Calculated properties

r2SCAN+rVV10 with HSE06 band edges run on Pb(111)–HfGeO₄(112) (scheelite type) interface finished: electron barrier = 3.00 eV
HSE06 + spin-orbit coupling run on Cd₀.₃₁₂₅Mg₀.₆₈₇₅Se₀.₀₆₂₅Te₀.₉₃₇₅/Hg₀.₃₁₂₅Zn₀.₁₈₇₅Cd₀.₅Te heterostructure on a (001) CdTe substrate finished: electron barrier from the first layer into the second = -0.875 eV, hole barrier from the first layer into the second = -0.610 eV, calculated first layer's gap = 2.245 eV, calculated second layer's gap = 0.760 eV
r2SCAN+rVV10 run on P4/nmm ZrSiSe(001) on Pnma Pt2Ge3(100) finished: work of separation = 0.91 J/m², shortest distance across = 2.62 Å, contact potential = 0.25 eV
DFT-HSE06 run on C in place of As at the interface of Au(001) on GaAs(001), 1.56×10¹⁴ per cm² (remark: an idealized interface; the same calculation in r2SCAN failed its lab check on Si and Ge) finished: energy relative to the main interface site (in place of As, in the interior of GaAs) = 0.65 eV, energy relative to the main interface site (in place of As, in the fourth atomic layer of GaAs) = 0.14 eV, energy relative to the main interface site (in place of As, in the second atomic layer of GaAs) = 0.00 eV
r2SCAN+rVV10 run on P4/nmm CaHCl(001) on Pnma NdGaO3(001) finished: work of separation = 0.55 J/m², shortest distance across = 2.48 Å, interface dipole = 0.66 eV
r2SCAN+rVV10 with HSE06 band edges run on WTeSe/PtTe₂ bilayer finished: electron barrier from the lower sheet into the upper = 0.050 eV
r2SCAN+rVV10 run on Cu₁₅Si₄(110) deposited on Sc₂O₃(110) finished: shortest distance across = 1.70 Å, interface dipole = 1.80 eV
HSE06 + spin-orbit coupling run on In0.875Ga0.125As0.875P0.125/AlP0.25Sb0.75 on InAs(110) finished: electron barrier from the first layer into the second = 1.161 eV, hole barrier from the first layer into the second = -0.128 eV, calculated first layer's gap = 0.301 eV, calculated second layer's gap = 1.335 eV
DFT-r2SCAN run on film of Ta₃Sn on ZnS(110) finished: interface energy = 0.56 J/m²
r2SCAN+rVV10 run on single-layer HfS₂/VTe₂ finished: unrelaxed work of separation = 0.296 J/m², spacing = 3.347 Å, work function of the contact = 4.825 eV, change of vacuum level on adding the sheet = 0.338 eV
r2SCAN+rVV10 run on ZrW₂(110) deposited on Si₃Ge(112) [diamond structure (110)] finished: shortest distance across = 2.40 Å, interface dipole = -0.90 eV
DFT-r2SCAN run on amorphous Al₂O₃ with a crystalline Cr₃Ir overlayer, with 2 O/nm² at the interface (remark: a learned potential made the glass; this method failed its lab check) finished: effective work function = 4.688 eV
r2SCAN+rVV10 with HSE06 band edges run on Pd(100)/ZrSiO₄(110) (remark: this method failed a lab check: a barrier's change between two metals on one substrate) finished: electron barrier = 2.38 eV, hole barrier = 4.10 eV
DFT-r2SCAN run on film of Au₃Cu on SiGe(001) finished: interface energy = 0.43 J/m²
HSE06 + spin-orbit coupling run on In₀.₁₈₇₅Al₀.₈₁₂₅Sb/InAs heterostructure on a (001) GaSb substrate finished: electron barrier from the first layer into the second = -1.385 eV, hole barrier from the first layer into the second = 0.341 eV, calculated first layer's gap = 1.307 eV, calculated second layer's gap = 0.263 eV
r2SCAN+rVV10 with HSE06 band edges run on R-3m KLaTe2(10-14) on F-43m InP(110) finished: valence offset (film less substrate) = -0.14 eV, conduction offset (film less substrate) = 0.44 eV
HSE06 + spin-orbit coupling run on InP/In0.8125Al0.1875As0.75P0.25 on InP(001) finished: electron barrier from the first layer into the second = -0.096 eV, hole barrier from the first layer into the second = -0.302 eV, calculated first layer's gap = 1.384 eV, calculated second layer's gap = 0.986 eV
DFT-r2SCAN run on amorphous Al₂O₃ with a RuY overlayer (remark: a learned potential made the glass; this method failed a lab check: effective work function on HfO₂) finished: effective work function = 3.297 eV
r2SCAN+rVV10 with HSE06 band edges run on ScAl₃(100)/tetragonal GeO₂(100) (remark: this method failed a lab check: a barrier's change between two metals on one substrate) finished: electron barrier = -0.24 eV, hole barrier = 3.99 eV
r2SCAN with HSE06 band edges run on Zr2Cu on β-Ga2O3(100) (remark: this method failed its lab check) finished: electron barrier = 0.01 eV, hole barrier = 4.17 eV
r2SCAN+rVV10 with HSE06 band edges run on Ti(0001)–TiO₂(101) (anatase structure) interface finished: electron barrier = -0.04 eV; vs measured: Ti on TiO2: Schottky barrier for electrons = 0.18 eV (oxide or sulphide film on metal contact, Schottky emission I-V-T)
r2SCAN+rVV10 run on monoclinic HfO₂(101̄) deposited on CaMg₂As₂(101̄1) finished: work of separation = 1.34 J/m², shortest distance across = 1.89 Å, interface dipole = 0.47 eV
r2SCAN+rVV10 run on Zr(0001)–Hf-terminated SrHfO₃(101) (orthorhombic perovskite type) interface (remark: this method failed a lab check: a work of adhesion's change between two substrates) finished: work of separation = 2.03 J/m², work of adhesion (at most twice the metal's surface energy) = 2.03 J/m², contact angle = 88 degrees
r2SCAN+rVV10 with HSE06 band edges run on single-layer HfSe₂/Ti₂CCl₂ (remark: this method failed a lab check: a barrier's change between two contacts, against spectra) finished: electron barrier = 0.245 eV, hole barrier = 0.891 eV